DFT results

LuRuB2 in Pnma, r2SCAN structure, axes b < a < c
functional: LAK
a-axis ρ₀λ figure of merit in the constant-mean-free-path approximation: 24.4 ×10⁻¹⁶ Ω m²
b-axis ρ₀λ figure of merit in the constant-mean-free-path approximation: 20.2 ×10⁻¹⁶ Ω m²
(ρ₀λ)_c, constant mean free path: 22.7 ×10⁻¹⁶ Ω m²
ρ·λ (constant-MFP model, with ρ taken as 3/Tr σ): 22.3 ×10⁻¹⁶ Ω m²